Relaxed structures from a DFT study of interstitial O near the interface of amorphous Al2O3 on amorphous SiO2

They can include metastable forms and reference structures, such as a clean host or a free molecule. Learned potentials proposed many of the starting structures, and made any amorphous part.

A periodic cell (Al52O149Si35, charge +1, net moment 1 μB), relaxed in HSE06:
236
Lattice="11 0 0 0 11 0 0 0 24.3453" pbc="T T T"
Al 2.38 8.383 0.045
Al 5.372 0.992 0.134
Al 2.513 2.899 0.156
O 2.878 6.318 0.2
Si 7.148 7.411 0.256
O 1.061 1.945 0.386
Si 8.927 5.152 0.409
O 4.184 8.687 0.357
O 4.076 2.133 0.522
Al 6.021 4.805 0.565
O 2.363 10.268 0.571
Al 0.872 0.201 0.737
Al 10.54 2.815 0.844
O 7.674 4.352 1.138
O 9.463 1.552 1.197
O 6.087 6.528 1.172
Al 9.876 7.753 1.236
O 8.114 8.29 1.268
O 9.602 6.021 1.641
Al 3.825 10.03 1.561
O 5.152 0.182 1.75
O 1.858 7.962 1.701
O 2.656 3.687 1.797
Al 2.416 6.295 1.931
O 5.464 4.059 2.042
Al 4.191 2.919 2.181
O 10.979 3.602 2.372
O 0.629 10.843 2.491
Al 8.501 1.268 2.556
O 10.534 8.524 2.61
Al 7.437 9.089 2.829
O 7.498 10.834 2.806
Al 5.453 6.768 2.891
Al 1.272 9.168 2.884
Al 7.138 4.082 2.966
Al 10.33 5.14 3.015
O 5.848 8.44 2.969
O 7.083 2.252 3.126
O 1.306 5.543 3.115
O 3.063 9.886 3.129
Al 1.544 3.674 3.234
O 3.726 6.416 3.152
Al 5.938 0.825 3.29
O 4.414 1.952 3.64
O 8.765 4.355 3.679
Al 0.306 0.833 3.895
O 9.621 1.389 3.933
O 1.612 1.993 3.938
O 6.341 5.558 3.893
O 8.421 8.472 4.124
O 10.117 6.304 4.286
Al 10.216 8.028 4.349
O 2.842 4.014 4.475
O 0.978 8.588 4.559
Al 3.836 10.264 4.644
Al 2.914 5.763 4.682
O 5.519 10.818 4.746
Al 3.141 2.27 4.965
Al 9.436 2.466 5.316
O 10.845 3.502 5.333
Al 9.103 5.22 5.319
O 3.535 8.766 5.481
O 0.183 10.905 5.452
O 2.97 0.514 5.578
Al 6.212 5.896 5.68
O 4.329 5.8 5.831
Al 7.859 8.18 5.788
O 8.349 3.646 6.034
O 7.935 6.362 5.959
O 1.946 6.554 6.036
O 6.073 7.684 6.042
Al 1.902 8.324 6.033
O 9.818 8.372 6.207
O 7.859 9.977 6.263
Al 9.599 10.485 6.405
Al 6.333 10.887 6.368
Al 1.555 0.154 6.559
O 9.446 1.315 6.651
O 10.227 5.616 6.683
Al 4.578 8.196 6.747
O 6.518 1.517 6.823
O 3.476 2.898 6.751
Al 10.982 4.126 6.942
O 6.041 4.432 6.856
Al 4.313 4.452 7.005
Al 7.138 3.074 7.13
O 1.752 9.608 7.362
O 5.361 9.718 7.366
O 1.179 1.521 7.594
O 1.531 4.426 7.611
Al 9.953 7.048 7.625
Al 2.148 6.142 7.844
O 3.297 7.744 7.954
Al 2.248 2.89 8.107
O 9.993 10.59 8.145
Al 10.451 1.385 8.234
O 10.214 3.199 8.297
O 3.693 5.139 8.526
O 0.585 7.026 8.452
O 8.788 8.194 8.549
O 8.897 5.764 8.779
O 7.499 3.417 8.917
Al 2.639 9.275 8.988
Al 5.828 9.316 9.025
O 4.877 2.611 9.084
O 5.263 1.372 9.202
Al 8.841 9.814 9.189
Al 9.124 4.117 9.31
O 7.134 10.431 9.373
Al 7.916 6.993 9.453
O 6.28 7.682 9.523
O 4.306 9.56 9.745
O 2.026 2.802 9.862
O 2.346 10.864 9.921
Al 6.138 3.7 9.973
O 10.854 1.105 10.071
Al 0.743 6.965 10.234
O 1.811 5.528 10.263
Al 3.688 5.381 10.351
O 1.972 8.253 10.391
Al 6.724 0.863 10.482
O 5.562 5.219 10.484
Al 1.602 1.27 10.711
O 8.371 1.317 10.742
O 9.459 9.943 10.777
O 9.721 4.146 10.929
Si 9.7 0.482 11.103
O 10.323 7.293 11.12
Al 3.808 10.579 11.117
O 6.121 2.525 11.244
O 7.821 6.693 11.166
O 4.053 6.946 11.177
Al 5.915 6.902 11.229
Al 1.541 3.962 11.285
O 5.654 0.015 11.663
O 3.355 4.138 11.725
Si 2.919 7.994 11.759
O 3.048 0.954 11.986
O 0.947 2.366 12.095
Si 9.119 7.085 12.151
O 3.49 9.345 12.297
O 7.615 4.099 12.514
Si 9.223 4.321 12.459
O 10.186 0.658 12.623
O 0.904 4.851 12.654
Si 6.499 3.009 12.778
O 1.946 7.243 12.77
O 6.047 7.7 12.761
O 9.396 5.795 13.062
O 8.607 8.249 13.127
Si 6.02 0.222 13.295
Si 10.825 2.004 13.263
Si 3.69 3.971 13.35
O 9.781 3.19 13.422
O 6.881 1.601 13.463
O 5.291 3.813 13.471
Si 3.191 1.039 13.622
Si 1.609 5.898 13.622
Si 7.098 8.393 13.752
O 6.849 10.001 13.846
O 4.635 0.474 14.043
O 3.057 2.617 13.963
O 3.049 5.245 14.101
O 2.136 0.142 14.424
O 0.203 1.703 14.784
O 0.657 6.354 14.805
O 7.026 7.807 15.244
Si 1.084 0.606 15.57
O 0.246 10.378 16.139
Si 10.963 6.52 16.236
O 10.347 8.004 16.43
O 9.773 5.445 16.46
O 1.852 1.325 16.764
Si 6.843 7.874 16.848
O 5.38 7.297 17.224
O 1.121 6.287 17.316
O 7.063 9.446 17.296
Si 10.682 9.352 17.254
O 7.783 6.758 17.542
O 8.126 1.209 17.586
O 1.704 3.743 17.662
Si 8.806 5.538 17.766
O 8.148 4.039 17.948
O 3.182 8.301 17.909
O 9.427 9.996 18.012
Si 1.874 2.212 18.094
Si 7.948 10.612 18.062
Si 1.849 5.228 18.268
O 3.407 5.677 18.276
Si 4.204 7.1 18.285
O 0.705 9.005 18.439
Si 7.984 2.539 18.576
O 3.301 1.996 18.824
O 9.715 6.07 19.003
Si 2.201 8.988 18.983
O 0.749 1.685 19.157
O 6.508 2.3 19.229
O 2.644 10.499 19.219
O 7.283 10.786 19.539
O 1.086 5.213 19.705
O 9.046 2.446 19.819
O 4.713 7.253 19.833
Si 3.327 0.778 19.892
Si 6.326 0.96 20.142
O 4.827 0.407 20.218
Si 10.65 5.728 20.283
O 2.345 8.12 20.345
Si 0.791 1.387 20.767
O 9.701 4.699 21.08
Si 3.67 7.511 21.053
O 2.371 1.206 21.151
Si 9.581 3.125 21.201
O 10.943 0.119 21.268
O 10.989 6.815 21.393
O 0.088 2.621 21.525
O 6.62 1.336 21.656
O 3.374 6.187 21.92
O 4.328 8.602 22.048
O 9.934 8.964 22.11
O 8.592 2.792 22.429
Si 10.098 10.505 22.518
Si 0.017 7.863 22.603
O 8.652 0.186 22.723
Si 7.718 1.489 22.808
O 1.527 8.337 22.92
O 2.508 4.052 23.263
Si 3.438 5.353 23.296
Si 5.056 9.132 23.351
O 5.107 10.703 23.397
O 6.48 8.373 23.537
O 4.97 4.908 23.597
O 8.023 6.23 23.889
O 10.825 10.527 23.942
O 10.493 7.369 24.053
O 6.896 1.716 24.18
O 10.018 4.163 24.21

A periodic cell (Al52O149Si35, charge +1, net moment 1 μB), relaxed in HSE06:
236
Lattice="11 0 0 0 11 0 0 0 24.3453" pbc="T T T"
Al 5.363 0.989 0.139
Al 2.527 2.908 0.131
Al 2.4 8.39 0.058
O 2.888 6.335 0.194
Si 7.162 7.433 0.273
O 1.081 1.946 0.379
Si 8.934 5.174 0.39
O 4.208 8.684 0.378
O 4.077 2.136 0.519
Al 6.031 4.828 0.545
O 2.401 10.277 0.561
Al 0.91 0.194 0.742
Al 10.543 2.829 0.76
O 9.397 1.595 0.954
O 7.686 4.361 1.128
O 6.095 6.542 1.176
Al 9.893 7.747 1.273
O 8.136 8.289 1.299
Al 3.838 10.028 1.579
O 9.56 6.016 1.667
O 1.89 7.981 1.726
O 5.15 0.194 1.765
O 2.687 3.739 1.752
Al 2.427 6.3 1.925
O 5.469 4.074 2.02
Al 4.198 2.928 2.17
Al 8.486 1.242 2.335
O 10.973 3.608 2.308
O 0.647 10.822 2.494
O 10.568 8.469 2.665
O 7.505 10.827 2.749
Al 7.122 4.075 2.924
Al 5.463 6.767 2.896
Al 7.456 9.085 2.86
Al 1.285 9.166 2.935
O 7.112 2.25 3.047
Al 10.378 5.15 2.983
O 1.256 5.552 3.039
O 5.868 8.433 2.995
O 3.078 9.89 3.144
Al 1.557 3.685 3.154
O 3.732 6.403 3.166
Al 5.965 0.833 3.295
O 9.717 1.508 3.565
O 4.45 1.988 3.647
O 8.784 4.207 3.742
Al 0.317 0.914 3.842
O 1.68 1.997 3.803
O 6.383 5.549 3.877
O 8.44 8.522 4.182
O 10.066 6.263 4.271
O 2.802 4.032 4.433
Al 10.233 8.002 4.414
Al 2.965 5.751 4.719
O 0.968 8.675 4.651
Al 3.82 10.285 4.668
Al 9.207 2.679 4.823
O 5.519 10.86 4.78
Al 3.123 2.292 4.932
O 10.823 3.245 5.315
Al 9.114 5.245 5.39
O 0.012 0.124 5.489
O 2.874 0.521 5.543
O 8.471 1.171 5.537
O 3.53 8.777 5.484
Al 6.204 5.872 5.682
O 4.348 5.735 5.856
Al 7.904 8.126 5.851
O 7.915 6.324 6.005
O 1.942 6.529 6.009
O 6.067 7.66 6.039
O 8.444 3.685 6.113
Al 1.926 8.314 6.122
O 9.818 8.166 6.213
Al 9.352 10.81 6.226
O 7.838 9.852 6.428
Al 6.36 10.848 6.386
Al 1.466 0.183 6.551
O 3.473 2.882 6.689
O 10.296 5.506 6.691
Al 4.582 8.206 6.742
O 6.075 4.386 6.803
O 6.778 1.471 6.865
Al 10.953 3.941 6.892
Al 4.367 4.376 7.06
Al 7.222 3.123 7.191
O 1.672 9.656 7.386
O 5.324 9.733 7.353
O 1.484 4.321 7.613
Al 9.989 6.979 7.62
O 1.22 1.526 7.669
Al 2.095 6.05 7.805
O 3.228 7.779 7.879
O 9.709 0.097 7.96
Al 2.381 2.887 8.185
O 10.112 3.098 8.289
O 0.611 6.984 8.441
O 3.631 5.13 8.508
O 8.889 8.278 8.546
Al 10.682 1.462 8.576
O 8.951 5.823 8.784
O 7.487 3.507 8.947
O 4.76 2.804 9.005
Al 2.62 9.305 8.997
Al 5.813 9.348 9.018
Al 8.775 9.962 9.034
O 5.368 1.472 9.073
Al 9.11 4.157 9.331
O 7.086 10.494 9.302
Al 8.008 7.102 9.476
O 6.335 7.727 9.505
O 4.287 9.534 9.737
O 1.931 2.79 9.916
Al 6.01 3.701 9.904
O 2.363 10.894 9.946
O 10.902 1.043 10.249
Al 0.749 6.961 10.229
O 1.793 5.515 10.291
Al 6.62 0.982 10.362
Al 3.666 5.384 10.368
O 1.954 8.268 10.381
O 5.529 5.252 10.458
O 9.444 9.965 10.626
O 8.325 1.315 10.717
Al 1.662 1.263 10.844
O 9.781 4.141 10.929
O 10.324 7.3 11.107
Al 3.856 10.607 11.105
Si 9.61 0.455 11.153
O 6.083 2.591 11.234
O 7.838 6.692 11.159
Al 5.92 6.912 11.19
O 4.044 6.971 11.155
Al 1.508 3.962 11.33
O 5.656 0.057 11.624
O 3.331 4.144 11.749
Si 2.917 8.018 11.746
O 3.08 0.966 12.023
Si 9.128 7.086 12.149
O 0.943 2.333 12.197
O 3.486 9.371 12.28
O 7.643 4.124 12.489
Si 9.249 4.324 12.461
O 10.072 0.636 12.678
Si 6.5 3.061 12.746
O 0.891 4.856 12.695
O 6.06 7.729 12.719
O 1.948 7.253 12.757
O 9.418 5.801 13.061
O 8.622 8.259 13.115
Si 6.045 0.259 13.247
Si 10.775 1.965 13.311
O 6.877 1.65 13.435
O 9.775 3.191 13.443
Si 3.707 3.999 13.366
O 5.312 3.883 13.465
Si 1.612 5.921 13.632
Si 3.232 1.056 13.66
Si 7.103 8.424 13.717
O 6.89 10.037 13.783
O 4.672 0.465 14.043
O 3.112 2.634 14
O 3.049 5.268 14.117
O 2.161 0.174 14.457
O 0.146 1.648 14.829
O 0.663 6.401 14.811
O 7.01 7.851 15.217
Si 1.094 0.602 15.602
Si 10.968 6.534 16.245
O 0.305 10.346 16.177
O 9.79 5.444 16.471
O 10.334 8.006 16.466
O 1.844 1.35 16.79
Si 6.845 7.893 16.824
O 5.38 7.327 17.217
O 1.133 6.302 17.318
Si 10.69 9.349 17.288
O 7.08 9.458 17.291
O 7.78 6.763 17.506
O 8.122 1.224 17.595
O 1.709 3.761 17.689
Si 8.807 5.55 17.765
O 3.181 8.326 17.926
O 8.15 4.051 17.964
O 9.438 10.024 18.024
Si 1.873 2.23 18.121
Si 7.952 10.625 18.065
Si 1.856 5.251 18.279
O 3.414 5.702 18.288
Si 4.211 7.126 18.284
O 0.696 8.996 18.487
Si 7.984 2.55 18.589
O 3.302 2.013 18.849
O 9.702 6.093 19.012
Si 2.201 9.004 19.007
O 0.751 1.701 19.189
O 2.637 10.518 19.238
O 6.513 2.31 19.255
O 7.28 10.79 19.541
O 1.084 5.244 19.711
O 9.048 2.444 19.831
O 4.729 7.276 19.831
Si 3.33 0.792 19.913
O 4.83 0.419 20.238
Si 6.333 0.963 20.159
Si 10.643 5.743 20.287
O 2.36 8.139 20.369
Si 0.795 1.388 20.795
O 9.704 4.698 21.075
Si 3.689 7.519 21.054
O 2.378 1.22 21.178
Si 9.576 3.127 21.212
O 10.969 0.104 21.297
O 10.979 6.815 21.416
O 0.074 2.608 21.561
O 6.636 1.32 21.678
O 3.38 6.19 21.906
O 4.35 8.588 22.07
O 9.93 8.957 22.151
O 8.578 2.81 22.44
Si 10.114 10.499 22.546
Si 0.015 7.853 22.633
O 8.673 0.192 22.735
Si 7.734 1.49 22.832
O 1.522 8.33 22.949
O 2.512 4.065 23.244
Si 3.441 5.366 23.286
Si 5.068 9.138 23.368
O 5.093 10.708 23.399
O 4.974 4.922 23.586
O 6.508 8.412 23.564
O 8.014 6.246 23.887
O 10.842 10.509 23.972
O 10.494 7.345 24.086
O 6.891 1.704 24.198
O 10.043 4.221 24.17

A periodic cell (Al52O149Si35), relaxed in HSE06:
236
Lattice="11 0 0 0 11 0 0 0 24.3453" pbc="T T T"
Al 5.37 0.985 0.139
Al 2.373 8.394 0.055
Al 2.501 2.885 0.152
O 2.873 6.313 0.21
Si 7.138 7.402 0.273
O 1.043 1.934 0.374
Si 8.904 5.135 0.418
O 4.177 8.69 0.356
O 4.071 2.124 0.515
Al 5.999 4.798 0.583
O 2.363 10.275 0.57
Al 0.862 0.193 0.752
Al 10.517 2.793 0.851
O 7.651 4.339 1.143
O 9.447 1.521 1.199
O 6.071 6.52 1.181
Al 9.866 7.74 1.256
O 8.106 8.28 1.281
O 9.583 6.008 1.639
Al 3.819 10.027 1.575
O 5.151 0.174 1.748
O 1.861 7.972 1.707
O 2.638 3.663 1.782
Al 2.394 6.297 1.944
O 5.441 4.057 2.055
Al 4.172 2.909 2.187
O 10.94 3.557 2.383
O 0.617 10.831 2.502
Al 8.497 1.259 2.578
O 10.536 8.505 2.627
O 7.494 10.824 2.816
Al 5.439 6.758 2.909
Al 7.427 9.081 2.851
Al 1.267 9.158 2.912
Al 7.128 4.076 2.986
Al 10.322 5.127 3.012
O 1.236 5.519 3.024
O 5.834 8.43 2.959
O 7.072 2.246 3.11
O 3.051 9.884 3.135
Al 1.522 3.668 3.216
O 3.705 6.406 3.174
Al 5.93 0.821 3.306
O 4.405 1.939 3.637
O 8.754 4.355 3.685
Al 0.301 0.832 3.91
O 1.611 1.986 3.919
O 6.334 5.553 3.9
O 9.612 1.382 3.954
O 8.418 8.45 4.129
O 10.122 6.284 4.293
O 2.829 4.017 4.428
Al 10.221 8.007 4.373
O 0.985 8.569 4.581
Al 2.981 5.734 4.742
Al 3.826 10.254 4.655
O 5.511 10.782 4.729
Al 3.13 2.274 4.963
Al 9.122 5.201 5.343
Al 9.443 2.441 5.362
O 10.863 3.464 5.364
O 3.542 8.744 5.473
O 0.186 10.9 5.46
O 2.958 0.508 5.569
Al 6.229 5.877 5.702
Al 7.869 8.169 5.803
O 4.36 5.736 5.87
O 7.954 6.355 5.969
O 1.966 6.525 6.034
O 6.078 7.667 6.039
O 8.385 3.647 6.065
Al 1.92 8.299 6.061
O 9.824 8.356 6.213
O 7.869 9.965 6.264
Al 9.609 10.469 6.436
Al 6.344 10.891 6.351
Al 1.557 0.157 6.573
O 6.584 1.548 6.601
O 9.467 1.295 6.691
O 3.465 2.897 6.704
O 10.26 5.596 6.692
Al 4.591 8.202 6.75
O 6.096 4.44 6.86
Al 0 4.095 6.98
Al 7.149 3.055 7.144
Al 4.383 4.379 7.082
O 5.367 9.721 7.343
O 1.755 9.606 7.361
O 1.201 1.515 7.623
O 1.554 4.393 7.641
Al 9.963 7.021 7.641
Al 2.171 6.108 7.849
O 3.288 7.747 7.927
Al 2.322 2.865 8.149
O 10.016 10.567 8.171
Al 10.468 1.376 8.272
O 10.213 3.188 8.335
O 0.605 7.016 8.445
O 3.707 5.158 8.534
O 8.806 8.184 8.555
O 8.915 5.753 8.789
O 7.487 3.415 8.915
O 4.803 2.754 9.017
Al 2.639 9.288 8.986
Al 5.833 9.333 9.01
O 5.346 1.402 9.149
Al 8.836 9.808 9.209
Al 9.092 4.094 9.337
O 7.142 10.422 9.342
Al 7.913 6.982 9.437
O 6.281 7.684 9.499
O 4.303 9.551 9.719
O 1.987 2.809 9.889
Al 6.038 3.669 9.9
O 2.349 10.881 9.905
O 10.845 1.099 10.101
Al 0.761 6.967 10.225
O 1.827 5.534 10.265
Al 6.643 0.95 10.365
Al 3.708 5.378 10.361
O 1.976 8.264 10.386
O 5.576 5.228 10.483
Al 1.592 1.27 10.723
O 8.332 1.326 10.657
O 9.437 9.958 10.805
O 9.652 4.141 10.972
Si 9.64 0.511 11.099
O 10.347 7.315 11.116
Al 3.848 10.638 11.061
O 7.835 6.718 11.156
Al 5.92 6.902 11.209
O 4.061 6.959 11.169
O 6.142 2.599 11.262
Al 1.549 3.965 11.289
O 5.664 0.052 11.632
O 3.354 4.149 11.745
Si 2.943 8.028 11.744
O 3.038 0.971 11.974
O 0.932 2.37 12.12
Si 9.131 7.117 12.134
O 3.513 9.392 12.251
Si 9.207 4.357 12.51
O 10.078 0.729 12.63
O 0.913 4.891 12.635
O 7.613 4.149 12.672
O 6.051 7.706 12.743
Si 6.495 3.041 12.792
O 1.993 7.282 12.79
O 9.417 5.845 13.067
O 8.61 8.278 13.115
Si 6.028 0.249 13.25
Si 10.796 2.029 13.272
Si 3.682 3.971 13.364
O 6.883 1.621 13.462
O 9.828 3.267 13.488
O 5.274 3.812 13.513
Si 3.195 1.043 13.603
Si 1.626 5.926 13.607
Si 7.096 8.417 13.724
O 6.839 10.018 13.826
O 4.643 0.49 14.016
O 3.038 2.616 13.971
O 3.039 5.245 14.121
O 2.15 0.137 14.418
O 0.178 1.667 14.784
O 0.666 6.381 14.793
O 7.018 7.826 15.223
Si 1.092 0.596 15.553
O 0.283 10.355 16.145
Si 10.972 6.524 16.22
O 10.341 7.999 16.439
O 9.789 5.441 16.456
O 1.846 1.329 16.754
Si 6.845 7.879 16.822
O 5.385 7.307 17.228
O 1.128 6.291 17.305
Si 10.692 9.346 17.254
O 7.073 9.448 17.285
O 7.785 6.759 17.515
O 8.131 1.214 17.571
O 1.703 3.746 17.665
Si 8.813 5.545 17.752
O 8.154 4.045 17.942
O 3.184 8.304 17.918
O 9.438 10.008 18.003
Si 7.956 10.616 18.043
Si 1.872 2.211 18.081
Si 1.849 5.234 18.261
O 3.409 5.68 18.275
Si 4.209 7.102 18.286
O 0.7 8.991 18.452
Si 7.989 2.542 18.561
O 3.301 1.992 18.81
O 9.709 6.084 18.998
Si 2.198 8.983 18.991
O 0.753 1.683 19.152
O 6.513 2.303 19.214
O 2.636 10.496 19.226
O 7.288 10.788 19.521
O 1.081 5.227 19.697
O 9.05 2.442 19.804
O 4.713 7.246 19.837
Si 3.328 0.779 19.882
Si 6.33 0.959 20.123
O 4.831 0.407 20.195
Si 10.644 5.735 20.278
O 2.347 8.115 20.352
Si 0.797 1.393 20.763
O 2.38 1.217 21.144
O 9.692 4.697 21.061
Si 3.672 7.504 21.061
Si 9.58 3.123 21.188
O 10.953 0.126 21.271
O 10.981 6.807 21.405
O 0.091 2.63 21.511
O 6.624 1.329 21.637
O 3.373 6.183 21.928
O 4.335 8.598 22.048
O 9.944 8.967 22.096
O 8.589 2.786 22.41
Si 10.104 10.505 22.518
Si 0.013 7.862 22.613
O 8.656 0.184 22.712
Si 7.715 1.484 22.796
O 1.526 8.328 22.925
O 2.502 4.045 23.261
Si 3.43 5.348 23.309
Si 5.057 9.129 23.357
O 5.117 10.7 23.389
O 6.476 8.364 23.547
O 4.962 4.901 23.601
O 8.011 6.222 23.896
O 10.828 10.52 23.941
O 10.48 7.386 24.062
O 6.888 1.714 24.161
O 9.991 4.142 24.214

A periodic cell (Al52O149Si35, charge -1, net moment 1 μB), relaxed in HSE06:
236
Lattice="11 0 0 0 11 0 0 0 24.3453" pbc="T T T"
Al 5.337 0.886 0.138
Al 2.336 8.329 0.1
Al 2.451 2.758 0.163
O 2.825 6.193 0.227
Si 7.11 7.278 0.304
O 0.994 1.814 0.435
O 4.153 8.582 0.404
O 4.028 2.015 0.52
Si 8.867 5.01 0.48
Al 5.956 4.665 0.596
O 2.371 10.17 0.675
Al 0.859 0.073 0.84
Al 10.458 2.658 0.929
O 7.606 4.231 1.195
O 6.019 6.395 1.166
O 9.392 1.386 1.278
Al 9.817 7.62 1.296
O 8.059 8.153 1.327
O 5.123 0.057 1.735
O 9.562 5.887 1.693
O 1.782 7.852 1.723
Al 3.829 9.851 1.713
O 2.568 3.529 1.781
Al 2.321 6.176 1.949
O 5.376 3.956 2.068
Al 4.114 2.809 2.2
O 10.846 3.423 2.465
O 0.58 10.674 2.568
Al 8.446 1.161 2.667
O 10.472 8.347 2.693
Al 5.383 6.633 2.885
O 5.748 8.319 2.906
Al 7.359 8.958 2.91
O 7.465 10.707 2.873
Al 7.077 3.989 3.039
O 1.163 5.379 2.999
Al 1.215 8.991 3.001
O 7.001 2.147 3.085
Al 10.256 5.013 3.115
O 3.655 6.266 3.143
Al 1.462 3.534 3.211
Al 5.853 0.72 3.295
O 3.02 9.638 3.261
O 4.34 1.813 3.623
O 8.689 4.268 3.769
O 6.285 5.479 3.885
Al 0.222 0.682 3.959
O 9.563 1.305 4.043
O 1.496 1.869 3.987
O 8.316 8.258 4.179
O 2.781 3.831 4.388
Al 10.122 7.855 4.433
O 10.156 6.114 4.48
O 5.421 10.548 4.571
Al 3.01 5.535 4.71
O 0.884 8.432 4.659
Al 3.766 9.995 4.828
Al 3.084 2.127 4.96
Al 9.438 2.28 5.519
Al 9.086 5.046 5.498
O 0.124 10.779 5.504
O 2.924 0.394 5.574
O 10.744 3.449 5.615
O 4.394 5.329 5.741
Al 6.149 5.793 5.739
O 3.393 8.605 5.832
O 7.86 6.223 5.891
O 2.007 6.297 5.909
Al 7.76 8.007 5.909
O 6.513 1.478 6.094
Al 6.377 10.795 6.067
O 8.363 3.474 6.187
Al 1.698 8.074 6.195
O 7.841 9.835 6.2
O 5.965 7.552 6.284
O 9.762 8.289 6.255
Al 9.563 10.239 6.535
Al 1.511 0.09 6.564
O 9.417 1.073 6.8
O 3.424 2.75 6.804
O 6.158 4.362 6.941
Al 7.001 2.818 7.022
Al 4.43 4.207 7.114
O 9.954 5.513 7.096
O 5.353 9.913 7.123
Al 4.531 8.225 7.165
Al 10.777 4.009 7.282
O 1.653 9.652 7.474
O 1.092 1.383 7.683
O 1.466 4.285 7.698
Al 10.183 7.153 7.729
O 0.931 7.391 7.74
Al 2.031 5.999 7.767
O 3.736 6.694 7.928
Al 2.186 2.729 8.158
O 9.786 10.259 8.319
Al 10.367 1.086 8.37
O 10.087 2.918 8.543
O 8.637 7.761 8.557
O 6.684 2.612 8.736
O 3.953 9.047 8.814
O 4.398 4.32 8.902
Al 5.422 10.079 8.855
O 7.145 10.842 9.018
Al 2.294 9.522 9.121
Al 8.377 9.453 9.273
O 4.845 0.638 9.502
Al 6.206 4.237 9.536
O 8.014 4.687 9.462
O 10.424 6.335 9.528
Al 4.106 6.049 9.568
O 2.203 5.737 9.691
Al 8.651 6.323 9.678
O 6.504 8.858 9.726
O 1.859 2.835 9.93
Al 9.04 3.317 9.899
O 5.922 6.012 9.921
O 2.299 0.031 10.038
Al 6.45 1.418 10.102
O 10.745 0.92 10.22
O 1.873 8.296 10.431
O 8.34 1.708 10.455
Al 0.637 6.935 10.666
Al 1.974 4.388 10.84
O 8.865 10.073 10.844
Al 1.461 1.362 10.942
Al 3.985 0.164 10.977
O 4.204 7.197 10.978
Al 6.159 7.504 10.983
Si 9.373 0.549 11.091
O 6.069 3.123 11.053
O 9.895 3.987 11.247
O 8.082 7.064 11.175
O 5.837 0.462 11.634
Si 3.116 8.243 11.583
O 10.587 7.86 11.723
O 3.352 4.11 11.795
O 3.817 9.63 11.751
O 3.083 1.237 12.036
O 1.165 5.653 11.969
O 0.79 2.051 12.432
Si 9.228 7.368 12.373
O 9.515 0.892 12.648
Si 6.422 3.38 12.648
O 6.115 8.075 12.618
O 7.689 4.33 12.658
Si 9.295 4.404 12.687
O 2.418 7.695 12.936
O 9.525 5.935 13.081
Si 6.102 0.545 13.239
Si 10.533 1.909 13.41
O 6.803 1.999 13.408
Si 3.657 4.093 13.36
Si 1.744 6.301 13.405
O 5.268 4.155 13.469
O 8.598 8.363 13.457
Si 3.232 1.225 13.665
O 9.899 3.362 13.759
Si 7.035 8.695 13.753
O 6.931 10.321 13.848
O 4.679 0.601 14
O 2.877 5.338 14.037
O 3.15 2.764 14.146
O 2.175 0.282 14.426
O 0.631 6.547 14.538
O 10.802 1.241 14.852
O 6.668 8.033 15.183
Si 1.046 0.519 15.551
Si 0.027 6.53 16.032
O 0.618 10.142 16.239
O 9.883 5.414 16.336
O 10.357 7.954 16.418
O 1.644 1.452 16.696
Si 6.809 7.919 16.77
O 1.253 6.253 17.032
O 7.814 6.729 17.217
Si 10.774 9.255 17.274
O 7.16 9.445 17.276
O 5.428 7.339 17.369
O 8.173 1.224 17.501
Si 8.844 5.551 17.587
O 1.665 3.767 17.724
O 8.191 4.048 17.828
O 9.536 10.059 17.91
O 3.192 8.309 18.02
Si 8.037 10.632 17.986
Si 1.798 2.219 18.07
Si 1.848 5.292 18.166
O 3.417 5.684 18.254
Si 4.216 7.099 18.361
Si 8.012 2.556 18.479
O 0.659 8.82 18.551
O 3.258 1.915 18.701
O 9.639 6.138 18.887
O 6.535 2.302 19.14
Si 2.16 8.93 19.087
O 0.727 1.681 19.182
O 2.532 10.463 19.322
O 7.351 10.802 19.457
O 1.039 5.434 19.568
O 9.057 2.454 19.731
Si 3.311 0.766 19.837
O 4.688 7.164 19.922
Si 6.344 0.945 20.035
O 4.837 0.39 20.056
Si 10.582 5.821 20.179
O 2.326 8.059 20.437
Si 0.814 1.406 20.794
O 9.702 4.707 20.936
O 2.421 1.298 21.114
Si 9.546 3.144 21.125
Si 3.631 7.405 21.133
O 0.062 0.103 21.357
O 10.865 6.851 21.364
O 0.03 2.615 21.518
O 6.612 1.254 21.566
O 3.309 6.063 21.954
O 4.285 8.481 22.132
O 9.9 8.994 22.132
O 8.476 2.861 22.301
Si 10.933 7.841 22.636
Si 10.13 10.519 22.568
O 8.729 0.3 22.706
Si 7.676 1.515 22.736
O 1.458 8.251 22.983
O 2.449 3.922 23.273
Si 3.38 5.225 23.337
Si 5.042 9.023 23.416
O 5.139 10.591 23.384
O 4.915 4.773 23.611
O 6.46 8.248 23.574
O 7.992 6.095 23.937
O 10.822 10.448 24.003
O 6.81 1.704 24.082
O 10.376 7.327 24.063
O 9.936 3.996 24.269
